Calculated properties

formula	symmetry	system	method	remark	result
Ag$_{2}$PtSr$_{2}$	Cmcm, no. 63	-	r2SCAN	-	EFG V$_{zz}$ (Pt) 24.4 ×10²¹ V/m²; Pt quadrupolar asymmetry parameter η$_{Q}$ 0.56
LaCu2PuO2Se2	P4mm	-	r2SCAN	-	opposite-spin valence band edge below the VBM 0.73 eV; opposite-spin CBM relative to the overall CBM 0.86 eV
Ir2TiSn	I4/mmm	-	r2SCAN	-	EFG V$_{zz}$ (Ir) -0.50 ×10²¹ V/m²; Ir quadrupolar asymmetry parameter η$_{Q}$ 0.00; modulus of the iridium nuclear quadrupole coupling e²Qq/h 9.85 MHz; highest ν$_{NQR}$(Ir) 4.93 MHz
CoNiP	F$\bar{4}$3m, no. 216	-	r2SCAN	The state that began with all its spins parallel has lost its moments, and lies 20 meV per spin above this order in r2SCAN, which is far less than parallel spins do in the model. So its spins don't follow the model, and none of these values can be relied on	Curie–Weiss temperature -35 K
CoNPSr$_{2}$	P2$_{1}$/m, no. 11	-	r²SCAN shifted to the HSE06 gap	-	absorption coefficient at 589 nm from direct transitions 3.6 per μm
B$_{3}$Cd$_{4}$GdO$_{10}$	Cm, no. 8	-	r²SCAN + spin-orbit coupling	-	Gd orbital magnetic moment (spin quantization axis along b) 0.017 μB; orbital contribution to the Gd magnetic moment with spins oriented along [1 0 0.83] 0.016 μB
CoGa$_{2}$La$_{3}$	C2/c, no. 15	-	r2SCAN	-	average Bader charge of La 1.08 e; average Bader charge of Co -1.06 e; average Bader charge of Ga -1.09 e
AgAl$_{5}$S$_{8}$	F$\bar{4}$3m, no. 216	-	r2SCAN	signs depend on the cell's orientation	ionic contribution to the Pockels coefficient r$_{41}$ 0.23 pm/V
Mg2IrZn	Pmmn	193Ir Mössbauer spectrum	r2SCAN	-	Mössbauer quadrupole splitting of iridium 0.90 mm/s; EFG V$_{zz}$ (Ir) 5.12 ×10²¹ V/m²; Ir quadrupolar asymmetry parameter η$_{Q}$ 0.94
CoMnO$_{12}$V$_{4}$	P1, no. 1	-	r²SCAN+U	-	rms displacement u$_{rms}$ of Co along [100] at T = 298 K 0.092 Å; b-axis RMS displacement of Co at 298 K 0.088 Å; rms thermal displacement of Co atoms parallel to c at 298 K 0.087 Å; rms displacement u$_{rms}$ of Mn along [100] at T = 298 K 0.097 Å; b-axis RMS displacement of Mn at 298 K 0.088 Å; rms thermal displacement of Mn atoms parallel to c at 298 K 0.088 Å
Bi$_{2}$Se$_{5}$Sr$_{2}$	P$\bar{3}$m1, no. 164	-	r²SCAN+rVV10 and r²SCAN	-	effective mass of the hole polaron 0.99 m_0
Ir$_{2}$O$_{12}$Sm$_{5}$	C2/m, no. 12	-	HSE06	4f levels left out	calculated electronic band gap 0.93 eV
O$_{9}$P$_{2}$Ti$_{2}$	P$\bar{1}$, no. 2	at 600 K	r2SCAN	-	lattice thermal conductivity along the a axis 2.2 W/m·K; κ$_{ph}$ ∥ b 1.7 W/m·K; κ$_{ph}$ ∥ c 2.3 W/m·K
In$_{0.0625}$Ga$_{0.9375}$P$_{0.3125}$Sb$_{0.6875}$/Hg$_{0.1875}$Zn$_{0.8125}$Se$_{0.625}$Te$_{0.375}$ interface, strained to InP (110)	-	-	HSE06 + spin-orbit coupling	-	calculated bandgap of In$_{0.0625}$Ga$_{0.9375}$P$_{0.3125}$Sb$_{0.6875}$ 0.891 eV
TlSnVBr6	P312	-	r²SCAN + spin-orbit coupling	-	bromine orbital moment m$_{orb}$ for S ∥ c 0.007 μB; μ$_{orb}$ of Br (spins ∥ [1 $\bar{1}$ 0]) 0.006 μB
Ba3SrSn2	Ibam	electrons	r²SCAN + spin-orbit coupling	The undoped crystal's own electrons and holes change the coefficient by 10 μV/K or more up to 10¹⁸ per cm³ at 300 K, up to 10¹⁹ at 600 K and up to 10²⁰ at 900 K, and the second set's often at heavier doping and lower temperature too. Those values, of which some even have their sign reversed, hang on the gap, and on giving electrons and holes the same relaxation time. r2SCAN usually makes a gap too narrow	Seebeck coefficient S at T = 600 K and doping concentration 1e+21 cm⁻³ -110 uV/K
Al$_{11}$Mg$_{17}$Pt	Cm, no. 8	-	r2SCAN	-	EFG V$_{zz}$ (Pt) 2.98 ×10²¹ V/m²; Pt quadrupolar asymmetry parameter η$_{Q}$ 0.76
BiPt$_{3}$Sn$_{2}$	Cmcm, no. 63	-	r2SCAN	-	Bi quadrupolar asymmetry parameter η$_{Q}$ 0.11
amorphous Sb19As15Se66	-	-	r²SCAN with HSE06's shift	-	calculated Tauc gap 1.504 eV; n (λ = 1550 nm) 2.961
Fe3Rh4Ga	P4/mmm	-	r²SCAN + spin-orbit coupling	-	magnetocrystalline anisotropy K -0.18 MJ/m³; magnetic anisotropy energy (MAE) -0.039 meV per magnetic atom
ordered InSe$_{0.75}$S$_{0.25}$	P6$_{3}$mc, no. 186	-	r²SCAN + spin-orbit coupling	The undoped crystal's own electrons and holes change the coefficient by 10 μV/K or more up to 10¹⁸ per cm³ at 900 K, and the second set's often at heavier doping and lower temperature too. Those values hang on the gap, and on giving electrons and holes the same relaxation time. r2SCAN usually makes a gap too narrow. HSE06 gives these bands a gap of 1.25 eV	a-axis electrical conductivity per relaxation time σ/τ of the undoped material at 600 K 0.00033 ×10¹⁸ per Ω m s; a-axis electrical conductivity per relaxation time σ/τ of the undoped material at 900 K 0.012 ×10¹⁸ per Ω m s; undoped electrical conductivity over relaxation time along the c axis at 600 K 0.00075 ×10¹⁸ per Ω m s
C$_{2}$PY$_{4}$	Cmcm, no. 63	-	r2SCAN	-	d$_{NN}$(Y–C) 2.42 Å; d$_{NN}$(Y–P) 2.79 Å
NaOPaS$_{2}$	Cmcm, no. 63	-	r²SCAN shifted to the HSE06 gap	-	absorption coefficient at 589 nm from direct transitions 5.2 per μm
Cu$_{6}$S$_{8}$TaV	P$\bar{4}$m2, no. 115	-	GW (G0W0@r²SCAN)	-	calculated electronic band gap 2.20 eV
Bi2CuO4	I4cm	-	r2SCAN	-	single-axis rms displacement u$_{rms}$ (Bi, 0 K) 0.032 Å; single-axis rms displacement u$_{rms}$ (Cu, 0 K) 0.040 Å; single-axis rms displacement u$_{rms}$ (O, 0 K) 0.059 Å
ordered Hf$_{0.875}$Zr$_{0.125}$O$_{2}$	P1, no. 1	Hf-site Nb (NbHf), site 1a at 0.02 0.02 0.5	r²SCAN with HSE06 band edges	-	classical hole capture barrier from the configuration coordinate diagram (initial charge 0) 2.54 eV
BiO$_{3}$Sc	R3c, no. 161	Sc-site Fe (FeSc)	r²SCAN with HSE06 band edges	further charges may be stable	zero-phonon line (ZPL) for electron capture at q = +2 3.05 eV; Franck–Condon relaxation energy on electron trapping by the +2 charge state 1.06 eV; mean energy of the phonons coupled to electron capture by a center of charge +2 64 meV; peak emission energy E$_{em}$ for electron capture at charge +2 (if radiative) 1.99 eV; emission FWHM at 300 K for electron capture in charge state +2 0.67 eV
BFeNO	Pmc2$_{1}$, no. 26	-	HSE06	-	calculated electronic band gap 2.39 eV
Fe$_{2}$NbPd$_{6}$	C2/m, no. 12	-	r²SCAN + spin-orbit coupling	-	orbital contribution to the Nb magnetic moment with spins oriented along [1 0 0.44] -0.005 μB; orbital contribution to the Fe magnetic moment with spins oriented along [1 0 0.44] 0.064 μB; Fe orbital magnetic moment (spin quantization axis along b) 0.061 μB
O$_{8}$PVY$_{2}$	I$\bar{4}$m2, no. 119	-	r2SCAN	-	rms thermal displacement of O atoms parallel to c at 298 K 0.077 Å; square root of the mean-square displacement (MSD) of O along an axis normal to c at 298 K 0.095 Å
rhombohedral AlLaO$_{3}$	R$\bar{3}$c, no. 167	Si–H complex (Si$_{Al}$–H$_{i}$)	HSE06	Si_Al–H_i(+2) is lower with its parts further apart	(+2/0) level relative to the valence band maximum 4.06 eV; (+2/0) level's depth below the conduction band minimum 1.41 eV
MnN$_{2}$Sr	Cmce, no. 64	-	r²SCAN + spin-orbit coupling	-	magnetocrystalline anisotropy K 0.096 MJ/m³; magnetic anisotropy energy (MAE) 0.034 meV per magnetic atom